Computed values

| formula | symmetry | method | result |
|---|---|---|---|
| Y₄IrTe₂S | P2/m, monoclinic | r²SCAN+rVV10 | mean Bader charge (Y) 1.73 e; mean Bader charge (Ir) -2.54 e; mean Bader charge (Te) -1.39 e; mean Bader charge (S) -1.61 e |
| C₂₄H₁₀N₂Na₂O₁₈Zn₄ | C2/m, monoclinic | r²SCAN+rVV10 | mean Bader charge (Na) 0.91 e; mean Bader charge (Zn) 1.37 e; mean Bader charge (C) 0.67 e; mean Bader charge (O) -1.27 e; mean Bader charge (N) -1.31 e; mean Bader charge (H) 0.21 e |
| ScMg₂Au | P4mm, tetragonal | r2SCAN | mean Bader charge (Sc) 1.37 e; mean Bader charge (Mg) 0.51 e; mean Bader charge (Au) -2.40 e |
| BaYbCdSb₂ | Cmc2₁, orthorhombic | r²SCAN+rVV10 | mean Bader charge (Ba) 1.31 e; mean Bader charge (Yb) 1.35 e; mean Bader charge (Cd) 0.09 e; mean Bader charge (Sb) -1.37 e |
| MgPdAl3 | Pnma | r2SCAN | mean Bader charge (Mg) 1.53 e; mean Bader charge (Pd) -3.77 e; mean Bader charge (Al) 0.75 e |
| Sc₆RhZn₂ | Immm, orthorhombic | r2SCAN | mean Bader charge (Sc) 1.11 e; mean Bader charge (Rh) -3.23 e; mean Bader charge (Zn) -1.72 e |
| Sr₂PdZn₄Ge₃ | P-4m2, tetragonal | r2SCAN | mean Bader charge (Sr) 1.39 e; mean Bader charge (Pd) -0.70 e; mean Bader charge (Zn) 0.10 e; mean Bader charge (Ge) -0.83 e |
| YSe₃ | C2, monoclinic | r²SCAN+rVV10 | mean Bader charge (Y) 1.95 e; mean Bader charge (Se) -0.65 e |
| Sr₃Pd₃Al | C2/m, monoclinic | r2SCAN | mean Bader charge (Sr) 1.29 e; mean Bader charge (Pd) -1.70 e; mean Bader charge (Al) 1.22 e |
| ErCu₃O₂(SeO₃)₂Cl | Pmmn, orthorhombic | r²SCAN+U | mean Bader charge (Er) 2.32 e; mean Bader charge (Cu) 1.22 e; mean Bader charge (Se) 2.09 e; mean Bader charge (Cl) -0.76 e; mean Bader charge (O) -1.17 e |
| MgNi₉In₂ | R-3m, rhombohedral | r2SCAN | mean Bader charge (Mg) 1.64 e; mean Bader charge (Ni) -0.31 e; mean Bader charge (In) 0.58 e |
| LiH₃F₄ | R-3c, rhombohedral | r2SCAN | mean Bader charge (Li) 0.93 e; mean Bader charge (H) 0.75 e; mean Bader charge (F) -0.80 e |
| Y₅Cu₂ | C2/c, monoclinic | r2SCAN | mean Bader charge (Y) 1.06 e; mean Bader charge (Cu) -2.65 e |
| ScZrPd₂ | P4/mmm, tetragonal | r2SCAN | mean Bader charge (Sc) 1.60 e; mean Bader charge (Zr) 1.55 e; mean Bader charge (Pd) -1.57 e |
| Mn3Cr5O16 | Cm | r²SCAN+U | mean Bader charge (Mn) 1.99 e; mean Bader charge (Cr) 2.05 e; mean Bader charge (O) -1.02 e |
| NaAgAs₂O₆ | C2/c, monoclinic | r2SCAN | mean Bader charge (Na) 0.90 e; mean Bader charge (Ag) 0.73 e; mean Bader charge (As) 2.79 e; mean Bader charge (O) -1.20 e |